Simulation summary

According to DFT-HSE06, La<sub>2</sub>NiY (Pnma, no. 62) (remark: doubtful: it includes the strain energy of another functional's geometry) has an E<sub>form</sub> of -0.17 eV/atom.
At the DFT-r2SCAN level, an Au<sub>2</sub>CuTe<sub>4</sub>(001) slab (C2/m, no. 12) (12.1 Å film) shows an electronic DOS in a window of about ±0.2 eV centered on the Fermi energy of 0.484 states/eV per atom.
At the DFT-HSE06 level, AlBiGa<sub>2</sub>N<sub>4</sub> (Ama2, no. 40) shows an a-axis lattice constant of 6.715 Å, a length of lattice vector b of 6.697 Å, a c of 9.257 Å, a volumetric mass density of 6.884 g/cm3, a mean NN distance of 1.987 Å and an average bond length from Bi to its 4 closest atoms of 2.314 Å.
According to DFT-r2SCAN, Ni-site Cu in BiNiTe (Pmn2<sub>1</sub>, no. 31) (1 in 8) has an electronic DOS in a window of about ±0.4 eV centered on the Fermi energy of 0.480 states/eV per atom.
According to GAM, a BeS<sub>5</sub>Zn<sub>4</sub>(11-20) slab (R3m, no. 160) (5.6 Å film) has an ionization potential (IP) of 6.23 eV.
At the r²SCAN+rVV10 level, Ta substituting for W in W2MoReS8 (Imm2) (1 in 4) shows a substitution energy E<sub>sub</sub> of -1.27 eV.
According to DFT-r2SCAN, Zn-site Cd (8-fold site) in Ag<sub>4</sub>AlCa<sub>2</sub>Zn<sub>3</sub> (C222, no. 21) (1 in 9) has a substitution energy E<sub>sub</sub> of 0.08 eV.
At the DFT-r2SCAN level, Y4ScGa3C4O4 (Pm) shows a CBM effective mass of 0.48 mₑ.
At the DFT (LDA) level, MoTe<sub>2</sub> (molybdenum ditelluride) (P-6m2, no. 187) shows a CBM effective mass of 0.55 mₑ.
According to DFT-r2SCAN, HfPt<sub>3</sub>Si<sub>4</sub>Y<sub>2</sub> (P-4m2, no. 115) has an a-axis lattice constant of 4.137 Å and a c of 10.55 Å.
According to HSEsol, a neutral missing Pd atom in Mg<sub>5</sub>Pd (P4/mmm, no. 123) (24-atom cell) has an electronic DOS in a window of about ±0.4 eV centered on the Fermi energy of 0.326 states/eV per atom.
According to r²SCAN+SOC, the (110) surface of Y5RuIr4 (P4/mmm) (4.8 Å film) has a workfunction of 3.25 eV.
At the DFT-r2SCAN level, a neutral Al-on-Cu antisite (site 2 of 3) in TaNbCu2Al2 (Amm2) (36-atom cell) shows an electronic DOS in a window of about ±0.4 eV centered on the Fermi energy of 0.534 states/eV per atom.
At the HISS level, a Nb<sub>2</sub>RuTa<sub>2</sub>(101) slab (I4/mmm, no. 139) (9.4 Å film) shows a theoretical energy gap of 0.00 eV.
According to DFT-r2SCAN, Nb-site Pb in Au<sub>2</sub>Nb (P6/mmm, no. 191) (1 in 9) has an a-axis lattice constant of 4.701 Å, a c of 2.765 Å, an average nearest-neighbor distance at the 14-coordinate dopant site of 3.054 Å and a change in average atomic volume of 2.519 %.
According to rev-vdW-DF2, neutral Pd on the Se site in Pd<sub>2</sub>Se<sub>3</sub> (R-3c, no. 167) (30-atom cell, Se-rich) (remark: doubtful: it includes the strain energy of another functional's geometry) has a ΔE<sub>f</sub> of 1.70 eV.